Relaxed structures from a DFT study of an O vacancy near the interface of HfO2/SiO2 on Si(001) (model 2)

They can include metastable forms and reference structures, such as a clean host or a free molecule. Learned potentials proposed many of the starting structures, and made any amorphous part.

A periodic cell (H4Hf33O129Si122, charge +1, net moment 1 μB), relaxed in r2SCAN:
288
Lattice="10.8885 0 0 0 10.8885 0 -0.2638 -0.329 39.0348" pbc="T T T"
O 7.937 7.994 0.19
O 2.73 8.071 0.259
O 2.642 2.578 0.367
Si 7.338 1.639 0.642
Si 1.633 6.908 0.627
Si 9.008 9.183 0.564
Si 8.96 3.446 0.727
Si 6.827 6.892 0.686
Si 3.83 9.199 0.745
Si 1.552 1.436 0.787
Si 3.713 3.721 0.824
Si 10.759 8.037 1.749
Si 5.447 2.534 1.854
Si 8.014 5.247 1.91
Si 10.749 2.549 1.985
Si 8.076 10.768 2.041
Si 2.595 5.322 2.093
Si 5.354 8.043 2.084
Si 2.661 10.73 2.056
Si 9.447 6.645 3.205
Si 4.082 1.214 3.317
Si 6.681 3.924 3.322
Si 1.205 9.344 3.274
Si 9.499 1.152 3.398
Si 1.186 3.953 3.365
Si 4.012 6.639 3.41
Si 6.686 9.442 3.401
Si 2.65 2.581 4.639
Si 8.099 8.01 4.629
Si 8.079 2.559 4.663
Si 5.353 5.257 4.729
Si 10.742 5.325 4.691
Si 2.591 8.014 4.667
Si 10.827 10.683 4.732
Si 5.337 10.762 4.765
Si 1.314 1.197 6.02
Si 9.411 3.93 6.04
Si 6.736 6.649 6.018
Si 1.253 6.654 6.038
Si 6.73 1.228 6.066
Si 3.977 3.917 6.068
Si 9.435 9.341 6.058
Si 3.95 9.367 6.051
Si 5.368 2.576 7.419
Si 10.816 2.559 7.358
Si 2.614 5.297 7.4
Si 8.065 5.291 7.401
Si 5.343 7.994 7.371
Si 10.8 7.994 7.415
Si 2.625 10.732 7.42
Si 8.073 10.726 7.4
Si 4.01 1.196 8.746
Si 9.45 1.209 8.734
Si 1.264 3.921 8.743
Si 6.706 9.345 8.737
Si 6.721 3.947 8.785
Si 9.435 6.632 8.756
Si 3.984 6.652 8.764
Si 1.261 9.363 8.774
Si 2.654 2.57 10.075
Si 8.132 2.596 10.116
Si 5.342 5.297 10.132
Si 10.777 5.263 10.106
Si 2.633 8.019 10.144
Si 8.073 7.99 10.102
Si 5.356 10.708 10.087
Si 10.753 10.701 10.104
Si 1.263 1.194 11.361
Si 6.759 1.18 11.38
Si 4.005 3.905 11.475
Si 1.225 6.63 11.451
Si 6.728 6.645 11.483
Si 9.396 9.341 11.5
Si 4.016 9.387 11.5
Si 9.469 3.948 11.555
Si 5.436 2.503 12.749
Si 2.581 -0.108 12.759
Si 0.02 2.527 12.804
Si 2.597 5.278 12.782
Si 5.427 8.045 12.849
Si 8.036 10.746 12.826
Si 8.039 5.298 12.913
Si 10.74 7.951 12.853
Si 9.493 1.181 14.103
Si 3.966 1.261 14.085
Si 4.014 6.635 14.066
Si 1.256 9.368 14.094
Si 6.716 3.817 14.229
Si 1.365 3.861 14.232
Si 9.337 6.692 14.341
Si 6.67 9.484 14.307
Si 4.958 4.916 15.307
Si 2.825 8.176 15.336
Si 3.396 3.133 15.414
Si 10.513 4.926 15.364
Si 10.646 10.543 15.44
Si 8.364 2.651 15.515
Si 4.885 10.543 15.519
Si 8.285 8.46 15.677
O 9.405 3.85 15.899
O 3.877 9.302 15.903
O 9.523 9.476 16.027
H 0.401 0.293 16.623
O 2.128 7.431 16.61
H 5.255 5.267 16.727
O 0.38 5.351 16.727
O 8.04 1.867 16.918
O 5.094 0.394 16.975
O 3.84 2.73 16.981
O 7.576 8.296 17.178
Si 1.19 6.476 17.479
Si 4.674 1.681 17.877
O 0.061 7.422 18.157
Si 7.619 1.434 18.416
O 2.113 5.604 18.501
O 7.612 10.683 18.517
O 6.099 2.037 18.617
Si 7.587 9.075 18.597
O 3.955 7.343 19.042
O 3.584 1.457 19.093
O 4.093 9.891 19.341
O 8.68 2.002 19.516
O 6.329 8.542 19.509
O 8.857 8.508 19.472
Si 10.371 7.889 19.565
Si 3.087 6.118 19.657
Si 4.75 8.505 19.824
Si 3.641 0.294 20.173
O 4.153 5.061 20.218
O 0.561 8.787 20.305
O 10.024 6.558 20.492
O 10.53 3.719 20.598
O 6.751 5.749 20.683
Si 9.678 2.325 20.774
O 2.059 6.545 20.871
O 2.26 -0.135 20.956
O -0.14 1.072 20.981
Si 5.404 5.054 21.242
O 4.643 0.657 21.371
O 4.246 8.348 21.384
Hf 8.239 6.721 21.512
Hf 2.007 8.471 21.649
O 5.58 3.515 21.677
Hf 0.237 5.218 21.793
O 7.04 10.518 21.829
Si 1.043 0.513 21.917
O 8.803 2.367 22.153
O 9.085 8.697 22.27
Si 5.66 0.224 22.503
O 6.795 7.923 22.524
O 9.119 5.44 22.637
O 5.066 5.729 22.747
Si 7.642 9.314 22.731
O 0.738 9.982 22.706
O 1.64 1.59 22.929
O 0.608 7.265 22.892
O 2.065 4.963 23.111
O -0.052 3.807 23.176
O 5.955 1.488 23.488
Hf 4.918 7.742 23.546
O 2.909 8.152 23.478
Hf 5.373 3.557 23.608
O 5.268 9.961 23.608
Hf 9.05 3.28 23.875
Hf 10.43 8.742 23.878
Hf 1.585 3.165 24.163
O 7.167 4 24.261
O 7.857 9.842 24.257
O 3.658 2.931 24.413
Hf 2.058 6.501 24.419
O 8.992 7.54 24.813
O 3.922 6.574 25.142
O 8.184 1.843 25.238
O -0.159 2.333 25.225
O 6.203 7.654 25.189
Hf 6.464 0.381 25.286
O 0.739 5.208 25.406
O 10.62 10.129 25.367
O 0.691 7.756 25.476
O 9.14 4.421 25.818
O 5.283 4.457 25.951
Hf 10.033 6.263 26.041
O 5.742 2.034 26.139
O 1.986 3.291 26.206
Hf 7.8 8.611 26.192
Hf 9.688 0.837 26.282
Hf 7.208 3.575 26.384
Hf 3.904 2.934 26.531
O 5.363 10.172 26.456
Hf 5.469 6.393 26.621
O 8.011 10.574 26.622
Hf 0.163 3.655 27.046
Hf 0.769 9.207 27.042
O 9.453 7.923 27.262
O 2.694 9.132 27.273
O 3.306 1.215 27.425
O 7.08 5.253 27.492
O 9.652 2.311 27.694
O 6.725 7.78 27.696
O -0.008 0.009 27.859
O 10.506 5.493 27.866
Hf 4.274 10.295 28.139
O 7.118 2.798 28.31
O 3.786 3.754 28.475
O 1.036 2.74 28.609
O 0.735 7.932 28.602
O 6.344 10.196 29.072
O 4.5 8.454 29.199
Hf 2.873 2.06 29.313
Hf 9.85 7.109 29.262
Hf 2.563 8.033 29.444
O 4.542 0.932 29.547
Hf 10.49 1.342 29.48
Hf 7.082 4.509 29.489
Hf 6.554 1.3 29.626
O 2.468 10.095 29.585
O 8.572 0.781 29.657
Hf 6.45 8.271 29.665
O 5.759 6.024 29.784
O 8.685 5.587 29.863
O 8.569 8.522 29.961
O 5.608 3.201 30.344
Hf 4.129 4.795 30.313
O 2.766 6.207 30.404
O 1.484 1.312 30.594
O 10.483 10.545 30.847
O -0.141 6.403 30.915
O 2.822 3.367 31.021
O 10.415 2.851 31.086
O 7.826 3.771 31.318
O 1.725 8.309 31.275
Hf 8.504 10.337 31.277
Hf 1.614 10.292 31.422
O 7.009 1.082 31.566
Hf 9.625 4.742 31.587
O 6.778 9.104 31.621
Hf 1.26 2.749 32.142
O 5.049 4.818 32.221
O 3.394 10.362 32.241
Hf 1.495 6.518 32.272
Hf 6.199 2.868 32.38
O 0.69 4.616 32.547
O 5.257 7.508 32.749
O 4.687 1.678 32.891
O 1.137 0.769 33.047
Si 6.199 8.771 33.126
O 8.844 10.364 33.235
O 8.937 5.365 33.309
O 3.133 6.143 33.336
Si 4.728 6.058 33.272
Si 4.252 0.208 33.374
O 0.528 7.532 33.62
O 5.447 10.061 33.76
O 7.432 8.418 34.128
O 6.573 3.353 34.233
O 1.578 2.669 34.458
Si 1.731 0.983 34.552
O 5.58 5.79 34.595
Si 8.544 9.542 34.608
O 3.239 0.456 34.662
Si 9.204 5.16 34.889
O 10.162 3.836 35.036
Si 0.011 7.646 35.136
O 9.929 8.94 35.216
Si 6.377 4.552 35.283
Si 0.763 3.607 35.603
O 9.98 6.39 35.557
O 0.819 0.42 35.733
O 7.854 4.998 35.749
O 1.592 4.946 35.793
O 7.873 10.381 35.829
O 1.312 7.569 36.127
O 5.454 4.232 36.559
Si 1.917 6.201 36.788
O 0.692 2.696 36.929
O 3.538 6.203 36.934
Si 0.21 1.145 37.066
O 9.499 1.079 37.068
Si 8.328 -0.023 37.307
Si 4.653 5.199 37.585
O 7.103 0.684 38.117
O 1.127 5.902 38.18
O 8.98 9.647 38.175
O 0.798 0.463 38.389
H 9.079 3.496 38.375
O 5.742 6.069 38.396
O 3.863 4.152 38.495
H 4.189 9.464 38.568

A periodic cell (H4Hf33O129Si122, charge +1, net moment 1 μB), relaxed in r2SCAN:
288
Lattice="10.8885 0 0 0 10.8885 0 -0.2638 -0.329 39.0348" pbc="T T T"
O 7.922 8.011 0.179
O 2.708 8.101 0.252
O 2.631 2.601 0.353
Si 7.326 1.654 0.648
Si 1.612 6.938 0.62
Si 8.994 9.196 0.567
Si 8.947 3.46 0.728
Si 6.809 6.907 0.669
Si 3.814 9.222 0.741
Si 1.541 1.464 0.788
Si 3.71 3.743 0.798
Si 5.433 2.554 1.849
Si 10.743 8.055 1.755
Si 7.998 5.265 1.902
Si 10.738 2.57 1.988
Si 8.064 10.782 2.044
Si 2.587 5.342 2.07
Si 5.34 8.058 2.073
Si 2.647 10.753 2.053
Si 9.431 6.659 3.204
Si 4.071 1.233 3.315
Si 6.669 3.941 3.319
Si 1.194 9.364 3.274
Si 9.489 1.167 3.398
Si 1.182 3.976 3.357
Si 3.999 6.654 3.4
Si 6.672 9.454 3.397
Si 2.64 2.599 4.636
Si 8.086 8.023 4.629
Si 8.068 2.574 4.661
Si 5.34 5.273 4.724
Si 10.733 5.34 4.687
Si 2.581 8.029 4.663
Si 10.816 10.699 4.734
Si 5.325 10.776 4.761
Si 1.305 1.213 6.019
Si 9.403 3.943 6.037
Si 1.243 6.669 6.036
Si 6.724 6.661 6.017
Si 3.94 9.381 6.048
Si 6.72 1.24 6.063
Si 3.967 3.932 6.066
Si 9.423 9.354 6.058
Si 5.358 2.588 7.417
Si 10.806 2.572 7.359
Si 2.602 5.31 7.399
Si 8.055 5.302 7.399
Si 5.332 8.007 7.371
Si 10.79 8.008 7.415
Si 2.615 10.746 7.419
Si 8.061 10.738 7.4
Si 4.002 1.208 8.746
Si 9.44 1.219 8.734
Si 1.255 3.932 8.745
Si 6.696 9.355 8.739
Si 6.712 3.957 8.785
Si 9.425 6.643 8.756
Si 3.973 6.663 8.763
Si 1.252 9.377 8.774
Si 2.647 2.58 10.078
Si 8.123 2.604 10.117
Si 5.332 5.307 10.131
Si 10.766 5.273 10.107
Si 2.623 8.029 10.144
Si 8.064 7.997 10.105
Si 5.347 10.719 10.088
Si 10.742 10.712 10.105
Si 1.252 1.205 11.362
Si 6.753 1.185 11.384
Si 3.999 3.916 11.479
Si 1.215 6.639 11.452
Si 6.72 6.649 11.487
Si 9.39 9.347 11.503
Si 4.007 9.396 11.501
Si 9.46 3.956 11.557
Si 2.565 -0.104 12.758
Si 0.014 2.54 12.809
Si 5.433 2.512 12.751
Si 2.587 5.29 12.784
Si 5.421 8.055 12.848
Si 8.03 10.749 12.831
Si 8.028 5.297 12.921
Si 10.729 7.955 12.86
Si 9.493 1.184 14.102
Si 3.954 1.267 14.07
Si 4.008 6.647 14.064
Si 1.246 9.37 14.103
Si 6.717 3.811 14.247
Si 1.354 3.877 14.241
Si 9.323 6.694 14.348
Si 6.668 9.482 14.314
Si 4.953 4.927 15.3
Si 2.824 8.186 15.343
Si 3.39 3.145 15.396
Si 10.503 4.938 15.384
Si 10.633 10.543 15.449
Si 8.376 2.638 15.536
Si 4.883 10.553 15.5
Si 8.273 8.454 15.703
O 9.408 3.847 15.92
O 3.874 9.319 15.901
O 9.507 9.48 16.036
H 0.387 0.295 16.63
O 2.143 7.437 16.623
H 5.233 5.277 16.723
O 0.352 5.399 16.744
O 5.115 0.426 16.934
O 8.091 1.816 16.928
O 3.841 2.751 16.958
O 7.584 8.261 17.21
Si 1.19 6.505 17.499
Si 4.693 1.705 17.843
O 0.08 7.466 18.19
Si 7.601 1.394 18.412
O 2.09 5.602 18.518
O 7.493 10.648 18.521
O 6.118 2.082 18.569
Si 7.565 9.042 18.633
O 3.635 1.461 19.058
O 3.821 7.376 19.163
O 4.253 9.914 19.393
O 8.917 8.63 19.474
O 8.643 1.906 19.553
Si 10.366 7.894 19.604
O 6.335 8.41 19.551
Si 3.076 6.038 19.699
Si 4.738 8.48 19.901
Si 3.696 0.319 20.164
O 4.258 5.053 20.151
O 9.889 6.513 20.429
O 10.507 3.625 20.535
O 0.638 8.55 20.467
O 6.83 5.592 20.684
O 2.272 -0.054 20.807
Si 9.699 2.216 20.759
O -0.138 0.964 20.942
O 2.061 6.176 21.002
Si 5.435 5.007 21.259
O 4.679 0.715 21.376
O 4.247 8.291 21.472
Hf 0.2 5.198 21.618
Hf 8.215 6.613 21.575
Si 1.117 0.466 21.835
O 5.425 3.498 21.811
O 7.088 10.545 21.819
Hf 1.94 8.164 21.947
O 8.944 2.313 22.203
O 9.199 8.724 22.293
Si 5.696 0.259 22.501
O 6.898 7.957 22.454
O 9.079 5.246 22.622
O 5.189 5.81 22.72
Si 7.758 9.352 22.68
O 0.881 9.959 22.692
O 1.678 1.582 22.839
O 0.518 6.931 22.897
O 0.274 3.987 23.177
Hf 5.058 7.854 23.443
O 6.021 1.45 23.547
O 5.213 9.923 23.495
Hf 5.156 3.732 23.729
Hf 9.164 3.392 23.81
O 3.084 7.701 23.768
Hf 10.621 8.653 23.834
O 2.98 4.728 23.949
Hf 1.753 3.018 24.211
O 7.11 3.919 24.228
O 7.748 9.796 24.244
O 3.799 2.441 24.559
O 8.96 7.497 24.794
Hf 2.334 6.29 25.039
O -0.098 2.338 25.149
O 8.241 1.862 25.212
Hf 6.541 0.441 25.287
O 6.026 7.414 25.252
O 10.69 10.094 25.335
O 0.734 7.679 25.543
O 0.733 5.16 25.573
O 9.188 4.4 25.731
O 5.291 4.404 25.998
Hf 10.008 6.276 26.046
Hf 7.759 8.58 26.092
Hf 9.747 0.819 26.201
O 2.033 3.205 26.248
Hf 7.282 3.552 26.304
O 5.86 1.928 26.426
O 5.448 10.049 26.353
Hf 3.947 2.78 26.578
O 3.526 6.393 26.575
O 8.096 10.533 26.557
Hf 0.186 3.649 27.033
Hf 5.501 6.299 26.952
Hf 0.718 9.188 27.033
O 9.465 7.982 27.224
O 2.663 9.133 27.333
O 3.227 1.066 27.393
O 7.293 5.269 27.375
O 9.672 2.291 27.617
O 6.813 7.788 27.721
O -0.014 0.008 27.845
O 10.348 5.473 27.916
Hf 4.323 10.278 27.988
O 7.259 2.899 28.332
O 3.681 3.573 28.491
O 1.032 2.707 28.608
O 0.711 7.962 28.643
O 6.407 10.283 28.93
O 5.407 5.776 29.093
O 4.549 8.445 29.104
Hf 9.778 7.16 29.212
Hf 2.817 1.862 29.317
O 4.613 0.923 29.429
Hf 10.466 1.357 29.432
Hf 7.036 4.569 29.412
Hf 2.567 8.126 29.411
O 8.561 0.812 29.634
Hf 6.582 1.401 29.555
Hf 6.545 8.503 29.598
O 2.5 10.202 29.624
O 8.608 8.685 29.94
O 8.391 5.905 30.008
Hf 3.988 4.699 30.208
O 5.596 3.217 30.277
O 2.73 6.227 30.262
O 1.385 1.312 30.622
O -0.172 6.392 30.821
O 10.466 10.572 30.863
O 10.359 2.907 31.041
O 2.776 3.291 31.027
O 7.817 3.793 31.207
O 1.739 8.339 31.249
Hf 8.513 10.439 31.3
O 7.002 1.155 31.52
Hf 9.557 4.808 31.541
Hf 1.58 10.314 31.456
O 6.764 9.226 31.587
O 5.147 4.983 31.981
Hf 1.172 2.77 32.13
Hf 1.463 6.524 32.18
O 3.369 10.442 32.248
Hf 6.205 2.917 32.301
O 0.629 4.653 32.514
O 5.219 7.626 32.668
O 4.687 1.755 32.85
O 1.097 0.793 33.067
Si 4.741 6.132 33.108
Si 6.177 8.867 33.086
O 3.142 6.114 33.158
O 8.894 5.383 33.276
O 8.813 10.472 33.264
Si 4.241 0.3 33.362
O 0.534 7.537 33.565
O 5.438 10.151 33.742
O 7.412 8.479 34.071
O 6.557 3.427 34.153
O 1.52 2.716 34.449
O 5.554 5.842 34.45
Si 1.712 1.038 34.557
Si 8.525 9.588 34.596
O 3.239 0.561 34.653
Si 9.164 5.201 34.861
O 10.111 3.877 35.038
Si 0.002 7.673 35.078
O 9.927 8.974 35.148
Si 6.332 4.628 35.196
O 9.952 6.434 35.504
Si 0.715 3.648 35.602
O 0.828 0.453 35.747
O 7.798 5.077 35.7
O 1.554 4.983 35.784
O 7.85 10.369 35.849
O 1.29 7.601 36.086
O 5.394 4.316 36.46
Si 1.882 6.24 36.776
O 0.65 2.734 36.926
O 3.5 6.243 36.935
O 9.481 1.088 37.048
Si 0.19 1.176 37.068
Si 8.316 -0.015 37.315
Si 4.628 5.232 37.554
O 7.093 0.695 38.123
O 1.086 5.952 38.165
O 8.98 9.664 38.182
O 0.772 0.497 38.394
H 9.066 3.502 38.373
O 5.73 6.08 38.373
O 3.873 4.15 38.456
H 4.174 9.486 38.563

A periodic cell (H4Hf33O129Si122, charge +1, net moment 1 μB), relaxed in r2SCAN:
288
Lattice="10.8885 0 0 0 10.8885 0 -0.2638 -0.329 39.0348" pbc="T T T"
O 7.932 7.996 0.185
O 2.718 8.089 0.256
O 2.643 2.588 0.356
Si 1.621 6.924 0.615
Si 9.004 9.182 0.57
Si 7.336 1.638 0.65
Si 8.955 3.446 0.733
Si 6.818 6.892 0.674
Si 3.824 9.208 0.746
Si 1.552 1.448 0.782
Si 3.724 3.729 0.795
Si 10.752 8.038 1.757
Si 5.442 2.538 1.853
Si 8.006 5.249 1.909
Si 10.748 2.55 1.987
Si 8.072 10.766 2.048
Si 2.597 5.327 2.066
Si 5.348 8.042 2.079
Si 2.654 10.738 2.056
Si 9.44 6.642 3.209
Si 4.078 1.217 3.319
Si 6.676 3.924 3.324
Si 1.201 9.348 3.277
Si 9.498 1.151 3.402
Si 1.192 3.958 3.355
Si 4.005 6.637 3.403
Si 6.68 9.438 3.403
Si 2.646 2.582 4.641
Si 8.092 8.006 4.635
Si 8.075 2.556 4.667
Si 5.344 5.255 4.73
Si 10.742 5.321 4.689
Si 2.587 8.011 4.668
Si 10.822 10.681 4.739
Si 5.331 10.759 4.766
Si 1.311 1.196 6.026
Si 9.41 3.926 6.043
Si 1.249 6.65 6.041
Si 6.729 6.644 6.023
Si 6.725 1.222 6.07
Si 3.971 3.914 6.074
Si 9.429 9.336 6.065
Si 3.946 9.363 6.055
Si 5.362 2.569 7.425
Si 10.81 2.553 7.367
Si 2.606 5.291 7.407
Si 8.06 5.284 7.405
Si 5.337 7.989 7.379
Si 10.794 7.986 7.421
Si 2.62 10.727 7.426
Si 8.065 10.719 7.408
Si 9.444 1.2 8.743
Si 6.7 9.336 8.749
Si 4.005 1.188 8.757
Si 1.258 3.913 8.755
Si 6.716 3.938 8.791
Si 3.977 6.645 8.772
Si 9.428 6.624 8.766
Si 1.256 9.355 8.78
Si 2.648 2.559 10.089
Si 8.123 2.584 10.127
Si 5.335 5.287 10.138
Si 10.768 5.253 10.118
Si 8.066 7.979 10.117
Si 5.348 10.699 10.101
Si 10.745 10.688 10.111
Si 2.625 8.009 10.154
Si 1.254 1.178 11.372
Si 6.753 1.168 11.398
Si 4.002 3.896 11.488
Si 1.218 6.619 11.464
Si 6.719 6.629 11.497
Si 9.392 9.33 11.513
Si 4.007 9.375 11.515
Si 9.46 3.935 11.568
Si 0.009 2.508 12.815
Si 5.431 2.494 12.767
Si 2.589 5.266 12.795
Si 8.031 10.731 12.844
Si 2.569 10.765 12.776
Si 8.026 5.278 12.931
Si 10.731 7.937 12.87
Si 5.418 8.03 12.864
Si 9.486 1.167 14.127
Si 3.955 1.25 14.094
Si 4.005 6.621 14.085
Si 1.248 9.349 14.12
Si 1.356 3.84 14.237
Si 6.713 3.795 14.262
Si 6.667 9.464 14.322
Si 9.322 6.677 14.356
Si 4.948 4.899 15.326
Si 3.384 3.116 15.435
Si 10.504 4.909 15.364
Si 2.828 8.169 15.363
Si 4.889 10.538 15.52
Si 10.634 10.524 15.463
Si 8.367 2.627 15.562
Si 8.271 8.44 15.71
O 9.407 3.834 15.93
O 3.881 9.301 15.916
O 9.505 9.464 16.05
H 0.39 0.272 16.646
H 5.238 5.254 16.747
O 0.401 5.358 16.7
O 2.16 7.432 16.66
O 5.118 0.406 16.96
O 8.07 1.838 16.971
O 3.82 2.716 17.006
O 7.569 8.264 17.216
Si 1.178 6.483 17.484
Si 4.673 1.664 17.888
O 0.016 7.423 18.12
Si 7.598 1.397 18.456
O 2.038 5.589 18.542
O 7.496 10.649 18.546
O 6.094 2.05 18.628
Si 7.568 9.044 18.637
O 3.596 1.375 19.088
O 3.914 7.252 19.121
O 4.218 9.833 19.36
O 8.924 8.627 19.463
O 8.671 1.902 19.584
Si 10.368 7.881 19.551
O 6.358 8.38 19.57
Si 3.085 5.973 19.682
Si 4.75 8.413 19.87
O 4.197 4.893 20.104
Si 3.702 0.227 20.188
O 0.689 8.554 20.336
O 9.899 6.518 20.398
O 10.563 3.625 20.568
O 6.79 5.489 20.63
Si 9.746 2.209 20.784
O 2.315 10.673 20.93
O -0.087 0.943 20.959
O 2.093 6.225 20.998
Si 5.391 4.903 21.203
O 4.696 0.645 21.369
O 4.178 8.246 21.411
Hf 8.154 6.594 21.474
Hf 0.183 5.235 21.631
Hf 2.022 8.237 21.803
O 7.031 10.402 21.786
Si 1.12 0.403 21.899
O 5.384 3.482 21.937
O 8.998 2.322 22.225
O 9.136 8.66 22.275
Si 5.669 0.129 22.519
O 6.862 7.83 22.504
O 9.074 5.293 22.566
O 5.071 5.84 22.567
Si 7.685 9.251 22.701
O 0.851 9.857 22.708
O 0.548 7.135 22.819
O 1.656 1.529 22.897
O 0.259 4.074 23.215
Hf 4.975 7.736 23.508
O 5.134 9.785 23.456
O 6.084 1.274 23.554
O 2.937 7.847 23.693
Hf 9.123 3.441 23.822
Hf 5.031 4.048 23.806
O 2.91 4.805 23.948
Hf 10.495 8.62 23.859
Hf 1.75 3.052 24.207
O 7.067 4.001 24.245
O 7.75 9.756 24.244
O 3.834 2.557 24.519
O 8.998 7.505 24.813
O -0.11 2.384 25.125
Hf 2.441 6.41 25.103
O 8.245 1.921 25.219
Hf 6.592 0.474 25.309
O 6.117 7.464 25.29
O 10.675 10.112 25.293
O 0.728 7.718 25.497
O 9.205 4.447 25.723
O 0.82 5.224 25.662
O 5.253 4.425 26.062
Hf 10.053 6.279 26.096
Hf 7.754 8.599 26.133
Hf 9.773 0.858 26.184
O 2.029 3.153 26.222
Hf 7.262 3.594 26.304
O 5.867 1.944 26.448
O 5.5 10.05 26.361
Hf 3.957 2.762 26.569
O 8.144 10.561 26.552
O 3.456 6.481 26.808
Hf 5.467 6.353 26.924
Hf 0.222 3.666 27.049
Hf 0.738 9.219 27.007
O 9.474 7.99 27.236
O 2.678 9.165 27.279
O 3.239 1.056 27.384
O 7.281 5.301 27.369
O 9.705 2.311 27.614
O 0.016 0.037 27.811
O 6.822 7.799 27.754
O 10.345 5.471 27.952
Hf 4.349 10.28 27.981
O 7.295 2.923 28.323
O 3.692 3.564 28.473
O 1.06 2.729 28.615
O 0.723 7.975 28.6
O 6.433 10.286 28.944
O 5.42 5.796 29.111
O 4.56 8.462 29.098
Hf 9.786 7.189 29.228
Hf 2.841 1.853 29.311
O 4.638 0.927 29.416
Hf 10.487 1.368 29.424
Hf 7.05 4.597 29.398
Hf 2.585 8.091 29.359
Hf 6.61 1.417 29.535
O 8.585 0.823 29.619
Hf 6.546 8.506 29.623
O 2.514 10.187 29.591
O 8.399 5.932 30.015
O 8.619 8.704 29.953
Hf 4.006 4.696 30.183
O 5.617 3.223 30.257
O 2.734 6.211 30.25
O 1.405 1.305 30.606
O -0.158 6.405 30.82
O 10.485 10.574 30.847
O 10.377 2.907 31.028
O 2.804 3.277 31.019
O 7.832 3.808 31.198
O 1.763 8.326 31.205
Hf 8.53 10.456 31.295
Hf 1.603 10.299 31.424
O 7.026 1.17 31.502
Hf 9.575 4.813 31.528
O 6.783 9.251 31.598
O 5.149 4.968 31.979
Hf 1.194 2.766 32.114
Hf 1.486 6.527 32.165
O 3.388 10.443 32.226
Hf 6.218 2.926 32.286
O 0.655 4.653 32.497
O 5.261 7.613 32.642
O 4.718 1.744 32.849
O 1.112 0.784 33.045
Si 4.76 6.129 33.097
Si 6.197 8.864 33.087
O 3.162 6.135 33.155
O 8.918 5.382 33.266
O 8.834 10.475 33.261
Si 4.255 0.292 33.352
O 0.563 7.551 33.551
O 5.437 10.131 33.749
O 6.577 3.434 34.139
O 7.434 8.478 34.071
O 1.529 2.707 34.435
O 5.567 5.845 34.445
Si 1.719 1.027 34.537
O 3.245 0.551 34.637
Si 8.548 9.587 34.591
Si 9.184 5.2 34.85
O 10.125 3.873 35.033
Si 0.027 7.673 35.064
O 9.949 8.972 35.144
Si 6.351 4.631 35.185
O 9.979 6.432 35.487
Si 0.73 3.638 35.592
O 0.835 0.446 35.732
O 7.816 5.083 35.689
O 1.572 4.971 35.779
O 7.871 10.363 35.849
O 1.313 7.592 36.077
O 5.416 4.314 36.453
Si 1.896 6.23 36.769
O 0.666 2.723 36.917
O 3.514 6.229 36.94
O 9.498 1.078 37.057
Si 0.208 1.165 37.058
Si 8.333 -0.026 37.317
Si 4.644 5.217 37.551
O 7.108 0.682 38.126
O 1.097 5.945 38.158
O 8.992 9.651 38.187
O 0.797 0.484 38.382
H 9.072 3.491 38.378
O 5.74 6.065 38.379
O 3.895 4.128 38.451
H 4.187 9.474 38.571
